Simulation summary

compound & space group & case & theory & electron affinity χ [eV] \\
\hline
Ba$_{2}$CaWO$_{6}$ & C2/m, monoclinic & (010) facet, 11.8 Å thin film & r²SCAN & 2.1 \\
CaSn$_{2}$Te$_{3}$ & P$\bar{3}$m1, trigonal & (10$\bar{1}$0) facet, 15.4 Å thin film & HSE & 3.9 \\
CaMgGe & P4/nmm, tetragonal & (100) facet, 13.1 Å thin film & GGA-PBEsol & 3.2 \\
ordered HgSe$_{0.5}$Te$_{0.5}$ & Pmn2$_{1}$, orthorhombic & (100) facet, 4.5 Å thin film & GGA-PBEsol & 3.9 \\
GeI$_{2}$ & P$\bar{3}$m1, trigonal & 2D sheet, 2 layers thick & rev-vdW-DF2 & 4.0 \\
TiHf2S6 & P-31m & sheet, 1 layer & r²SCAN+rVV10 & 5.5 \\
Sr$_{5}$SnSe$_{6}$ & C2/m, monoclinic & (010) facet, 13.1 Å thin film & GGA-PBEsol & 1.8 \\
Zr$_{3}$S$_{2}$Se$_{4}$ & C2/m, monoclinic & 2D sheet, 1-layer & HSE06+D3(BJ) & 5.0 \\